crystal & space group & system & functional & remark & result \\
\hline
monoclinic Au$_3$Ag$_2$In(0 0 1) slab & P2/m & 12.8 Å film & optB88-vdW & doubtful: the k-mesh, or the interpolation on it, may be too coarse & mean density of states in a window of roughly ±0.2 eV centred on E$_F$ 0.287 states/eV per atom \\
monoclinic Mg$_{11}$YCu & C2/m & - & r²SCAN+D3(BJ)-ATM & - & mean density of states in a window of roughly ±0.4 eV centred on E$_F$ 0.408 states/eV per atom \\
hexagonal Y$_3$Ni$_2$CuAl$_3$(10$\bar{1}$0) slab & P$\bar{6}$2m & 12.1 Å film & vdW-DF3-opt2 & doubtful: it includes the strain energy of another functional's geometry & surface formation energy 1.70 J/m^2 \\
tetragonal Rb$_2$PdH$_2$(1 1 0) slab & I4/mmm & 9.0 Å film & HSE06 & - & calculated minimum direct band gap 2.155 eV \\
tetragonal Au$_7$CuAl$_2$(1 0 0) slab & I4/mmm & 8.3 Å film & SG4 & doubtful & mean density of states in a window of roughly ±0.2 eV centred on E$_F$ 0.390 states/eV per atom \\
orthorhombic InGa$_4$AlP$_6$ & Pmm2 & neutral phosphorus-site vacancy (site 1 of 6), 24-atom cell, from the pure elements & r2SCAN & - & energy of formation 3.48 eV \\
tetragonal Nb$_5$S$_2$(1 1 0) slab & I4/mmm & 4.7 Å film & BLYP & - & work function 3.42 eV \\
Bi2SbAs5Te6 & Pm & - & LDA & doubtful: it relaxed to a cell whose proportions differ from the given one's by over 8% & cell volume per atom 27.7 Å³/atom \\
tetragonal Ca$_2$LaZn$_3$(1 0 1) slab & P4/mmm & 10.3 Å film & r2SCAN & - & mean nearest-neighbour distance 3.024 angstrom; z$_{max}$ − z$_{min}$ of the slab's atomic positions 9.093 angstrom; shortest interatomic contact 2.700 angstrom \\
cubic Co$_3$Ga & Fm$\bar{3}$m & - & WC & - & mean density of states in a window of roughly ±0.4 eV centred on E$_F$ 1.225 states/eV per atom; degree of spin polarisation around E$_F$ -65.10 %; maximum atom-resolved spin moment 1.671 Bohr magnetons \\
tetragonal SrCaTi$_2$N$_4$ & P4mm & neutral interstitial strontium, 32-atom cell, from the pure elements & LDA & doubtful: it includes the strain energy of another functional's geometry & energy of formation 2.55 eV \\
rhombohedral Ba$_4$ZrTa$_2$RuO$_{12}$ & R$\bar{3}$m & - & MACE-MPA-0 (machine-learned potential) & - & cell volume per atom 15.0 Å³/atom \\